Simulation summary

Within RPBE ΔSCF on r2SCAN+rVV10 geometries, an F atom (bonded to B; one of 2 alike) of intact adsorbed BF3 on Ru(0001) surface with a 1/4 ML p(2×2) oxygen adlayer in hcp hollow sites (adsorbed at an areal density of 0.99/nm²) (remark: not checked against measurements) is found to have a ΔBE(F 1s) vs. F bonded to B in BF3(g) (adsorbate-free surface work function Φ added) of -4.34 eV.

the gas-phase reaction SiI3OCH(CH2N(CH3)2)(CH3) → CH3N(CH3)CH2CHCH2 + SiI3OH was studied in optB88-vdW//PBE0-D3(BJ) (remark: not checked against measurements), where its reaction enthalpy ΔrH at T = 298 K equals 77.5 kJ/mol.

Zr-doped CaTiO3 perovskite (1 Zr replacing Ti per 8 f.u.) (stress-free, space group P1, pseudocubic axes a ≤ b ≤ c) was studied in DFT (LDA) (remark: the same calculation in PBEsol on the r2SCAN+rVV10 structure missed its lab check), where its electronic contribution to the permittivity along a equals 6.00, its ε^∞_bb equals 6.04 and its high-frequency relative permittivity parallel to the c axis equals 6.00.

Within ωB97M-V//ωB97X-D3(BJ), gaseous IrO2(OH)2 (name: dihydroxodioxoiridium) (remark: not checked against measurements) is found to have a vertical electron affinity (VEA) of 2.09 eV.

An O atom (bonded to 2 In and 2 Ga; 2.49 Å from the defect) at an O vacancy holding one H (charge -1; as H on metal; the missing O was bonded to 2 Ga and 1 Zn; nearest metals Ga at 1.7 Å, Ga at 1.9 Å, Zn at 2.4 Å, Ga at 2.6 Å and Ga at 3.7 Å) in amorphous In-Ga-Zn oxide (In:Ga:Zn = 2:1:1) was studied in HSE06 on r2SCAN geometries (remark: such values missed their lab check; a learned potential made the glass; the structure isn't a minimum in HSE06; metals trap two of the electrons, and in HSE06 such forms are almost never as stable as charge +1), where its oxygen-17 quadrupolar coupling C_Q equals 1.93 MHz.

Within harmonic transition-state theory on r2SCAN+rVV10//rev-vdW-DF2, surface decomposition of Mo(C6H6)* to Mo* + C6H6* over Mo(111) (remark: the same calculation in rev-vdW-DF2 missed its lab check on barriers; the saddle has no imaginary mode on a rigid slab; an earlier saddle may be higher) is found to have a base-10 logarithm of the forward reaction rate constant in s⁻¹ at 200 °C of 3.6, a base-10 logarithm of the forward reaction rate constant in s⁻¹ at 300 °C of 5.1, a base-10 logarithm of the forward reaction rate constant in s⁻¹ at 400 °C of 6.2 and a log10 of the reverse rate constant in s⁻¹ at 300 °C, per site at unit coverages of 8.5.

the exchange reaction GeCl4(g) + Al(CH3)3(g) → GeCl3CH3(g) + Al(CH3)2Cl(g) was studied in r2SCAN-D4//ωB97X-D3(BJ) (remark: not checked against measurements), where its enthalpy change of the reaction at 298 K equals -123.9 kJ/mol.

Within r2SCAN-D4/SMD//B3LYP-D4, the aqueous cleavage of the V-O bond of VO(OH)2-OVO(OH)2 (a cluster model of V2O5) by HF2⁻ (3 further explicit waters, etchant at 1 mol/L, a path on which the metal first binds the new group) (remark: this method missed its lab check; includes the metal's uptake of water; the metal may hold too few waters; forms with a further bridge, which can be much lower, were left out) is found to have a ΔG of the reactant complex vs. separated reactants (25 °C) of -2.6 kJ/mol, a ΔG‡(TS1) vs. separated reactants (V–F formation + H transfer, 25 °C) of 16.4 kJ/mol, a free energy of intermediate 1 (bond not yet cleaved, new ligand other than water bound to the metal) at 25 °C with respect to the separated reactants of -25.8 kJ/mol, a G(TS2) − G(separated reactants) for the V–F bond-forming and H-transfer step at 25 °C of -5.6 kJ/mol, a relative Gibbs energy ΔG of INT2 (bond uncleaved, incoming non-water group bound to the metal, 25 °C, separated reactants as zero) of -11.4 kJ/mol and a relative Gibbs energy of TS3 (V-O scission, 25 °C, separated reactants = 0) of -0.5 kJ/mol.

Within r2SCAN+rVV10, Ca-doped rocksalt ZnO with 25% of the cation sites substituted (zero stress, one Zn36Ca12O48 special quasirandom structure (SQS)) is found to have a volume per cation site of 21.17 Å³.

Within PBEsol on r2SCAN+rVV10 geometries, a vacuum-separated Hf0.5Zr0.5O2 (100) slab containing 6 cation planes and constructed from the non-centrosymmetric orthorhombic structure (space group Pca2_1) (polar axis c, Hf and Zr in alternate planes, 1×2 cell, bare, doped with 1 Ti for Hf per 51 Å² cell, dopants in the second cation layer at the face with the lower vacuum level before doping) (remark: not checked against measurements) is found to have a dopant solution energy (rutile TiO2 consumed, monoclinic HfO2 formed) of -0.001 eV per Ti and a change with doping in E_vac(high) − E_vac(low), with high and low denoting the faces as ranked before doping of -0.02 eV.

the gas-phase dissociative electron attachment e⁻ + GaFI → GaI⁻ + F was studied in PBE0-D3(BJ)//ωB97X-D3(BJ) (remark: not checked against measurements), where its thermochemical onset at 0 K equals 2.68 eV.

Within RPBE on rescaled r2SCAN geometries, a suspended (110)-oriented film, 1.09 nm in thickness, of Ir (iridium) in Fm-3m (8 atomic layers thick, top surface covered by an ordered chlorine overlayer at 9.5 atoms nm⁻², T = 300 K, current ∥ [1-10]) (remark: not checked against measurements; functionals differ widely on its moments; the adsorbed atoms are so close that they probably repel and overlap; for the clean film: a lower magnetic state may have been missed) is found to have a ballistic conductance ratio G/G_clean (same crystallographic direction) of 0.894.

Within ωB97M-V//ωB97X-D3(BJ), gaseous AgO (name: silver monoxide) is found to have a spin multiplicity of the ground state of 2.

the gas-phase reaction W(OMe)6 + H2O → W(OH)(OMe)5 + MeOH was studied in PBE0-D3(BJ) (remark: not checked against measurements), where its reaction enthalpy ΔHr at T = 298 K equals 12.7 kJ/mol and its ΔS of reaction at T = 298 K and p = 1 bar equals 27 J/(mol K).

Within r2SCAN on HSE06 geometries, Zn on Si's site in Si2N2O in Cmc21 (charge +1, spin 3/2, about C1 symmetry, nucleus: O with 1 Si at 1.58 Å and 1 Zn at 1.81 Å, 2.97 Å from the atom with the most spin) (remark: not fully relaxed) is found to have a ¹⁷O quadrupolar coupling constant CQ of -4.08 MHz and an atomic spin population (Voronoi partitioning) of 0.081 electrons.

a-Ga-Zn-O (Ga:Zn = 2:1) containing an O_i defect (at a site where it rests at charge 0 as a peroxide ion, with O bonded to Ga at 1.92 Å, Zn at 1.96 Å, and O bonded to Ga at 1.87 Å) was studied in DFT (r2SCAN) (remark: a learned potential made the glass; not checked against measurements, and a related check on crystals missed; a single hole may be bound too weakly; one site in one model; a lower form of another sort isn't counted; the holes would rather be in the valence band), where its effective U of the defect equals -0.03 eV.